Calculated properties

With SCAN, we obtain for lanthanum scandium oxide (R-3c) (at 2 GPa) a directional harmonic mean hole mass ⟨1/m_h*⟩⁻¹ of 0.861 mₑ.

Calculations on ordered MgS0.75Te0.25 (Pm) (uniaxial strain ε = +0.75% along [010]) with PBEsol (remark: doubtful) yield a directional harmonic mean hole mass ⟨1/m_h*⟩⁻¹ of 0.687 mₑ.

With PBEsol, we obtain for hexagonal caesium magnesium chloride a directional harmonic mean hole mass ⟨1/m_h*⟩⁻¹ of 2.275 mₑ.

Calculations on NbOCl3 (P42/mnm) (at 4.5 GPa) with rSCAN yield a directional harmonic mean hole mass ⟨1/m_h*⟩⁻¹ of 1.193 mₑ.

With PBE+D3(BJ), we obtain for Mo4S5Se3 (P3m1) (+1.2% biaxial strain in the (0001) plane) (remark: doubtful: the gap is so narrow that the bands may be inverted) a directional harmonic mean hole mass ⟨1/m_h*⟩⁻¹ of 0.831 mₑ.

With WC, we obtain for ordered Mg0.25Cd0.25Zn0.5Te (P3m1) a directional harmonic mean hole mass ⟨1/m_h*⟩⁻¹ of 0.255 mₑ.

Calculations on InGa5P6 (Cm) with PBE yield a directional harmonic mean hole mass ⟨1/m_h*⟩⁻¹ of 0.204 mₑ.

Calculations on PbBeS2 (P-6m2) with vdW-DF-C09 yield a directional harmonic mean hole mass ⟨1/m_h*⟩⁻¹ of 1.470 mₑ.

Calculations on ordered Ba0.5Sr0.5Hf0.5Zr0.5O3 (P2/m) (at 4 GPa) with PBE yield a directional harmonic mean hole mass ⟨1/m_h*⟩⁻¹ of 1.272 mₑ.

Calculations on Bi3SbS3Te3 (R3m) (uniaxial strain ε = -1% along [1-100]) with LDA yield a directional harmonic mean hole mass ⟨1/m_h*⟩⁻¹ of 0.191 mₑ, an E_strained − E_unstrained of 0.541 meV atom⁻¹ and a σ (uniaxial, tension positive) of -0.622 GPa.

With PBEsol, we obtain for HfZrO4 (P21/m) (+2% biaxial strain in the (001) plane) a directional harmonic mean hole mass ⟨1/m_h*⟩⁻¹ of 1.211 mₑ, an E_strained − E_unstrained of 7.196 meV atom⁻¹ and a ⟨σ_∥⟩ (tension positive) of 5.307 GPa.

Calculations on ordered In0.5Ga0.5AlO3 (Cm) with PBEsol yield a directional harmonic mean hole mass ⟨1/m_h*⟩⁻¹ of 2.634 mₑ.

With r2SCAN, we obtain for ordered Ga0.5Al0.5N (P3m1) (+1.6% (0001) biaxial strain, out-of-plane dimension fixed) a directional harmonic mean hole mass ⟨1/m_h*⟩⁻¹ of 0.706 mₑ, an E_strained − E_unstrained of 8.530 meV atom⁻¹ and a ⟨σ_∥⟩ (tension positive) of 7.819 GPa.

Calculations on ordered Ba0.5Sr0.5TiO3 (Amm2) (under biaxial strain of -1% in the (010) plane) with PBEsol yield a directional harmonic mean hole mass ⟨1/m_h*⟩⁻¹ of 1.172 mₑ, an E_strained − E_unstrained of 2.893 meV atom⁻¹ and a ⟨σ_∥⟩ (tension positive) of -3.696 GPa.

Calculations on InAlN2 (Cm) with PBEsol yield a directional harmonic mean hole mass ⟨1/m_h*⟩⁻¹ of 0.460 mₑ.

With PBE+D3(BJ), we obtain for ordered WS1.5Te0.5 (Pmc21) (uniaxial strain ε = -1.2% along [100]) a directional harmonic mean hole mass ⟨1/m_h*⟩⁻¹ of 0.874 mₑ, an E_strained − E_unstrained of 1.924 meV atom⁻¹ and a σ (uniaxial, tension positive) of -2.619 GPa.

With PBE, we obtain for Sc4AlGaN6 (C2) a directional harmonic mean hole mass ⟨1/m_h*⟩⁻¹ of 0.473 mₑ, a shear modulus (VRH average) of 127.4 GPa and a VRH Young's modulus of 316.2 GPa.

Calculations on TiSi3O8 (C2/m) with PBE yield a directional harmonic mean hole mass ⟨1/m_h*⟩⁻¹ of 1.510 mₑ.

With PBEsol+D3(BJ), we obtain for antimony selenide iodide (Pnma) (uniaxial strain ε = +1% along [100]) (remark: doubtful) a directional harmonic mean hole mass ⟨1/m_h*⟩⁻¹ of 0.597 mₑ.

Calculations on Li2ZrTeO6 (R3) (+1.6% biaxial strain in the (0001) plane, other dimensions held) with LDA+SOC (remark: doubtful) yield a directional harmonic mean hole mass ⟨1/m_h*⟩⁻¹ of 2.295 mₑ.

With LDA, we obtain for HfSn2SiO8 (Cmm2) a directional harmonic mean hole mass ⟨1/m_h*⟩⁻¹ of 1.674 mₑ.

Calculations on Ge2ScSbTe5 (Cm) with rev-vdW-DF2 (remark: doubtful: the gap is so narrow that the bands may be inverted) yield a directional harmonic mean hole mass ⟨1/m_h*⟩⁻¹ of 0.187 mₑ.

With r2SCAN, we obtain for ordered Ga0.25Al0.75As (Cm) a directional harmonic mean hole mass ⟨1/m_h*⟩⁻¹ of 0.275 mₑ.

Calculations on Ga2AlAs3 (Imm2) (under biaxial strain of +1% in the (001) plane) with GLLB-SC yield a directional harmonic mean hole mass ⟨1/m_h*⟩⁻¹ of 0.166 mₑ.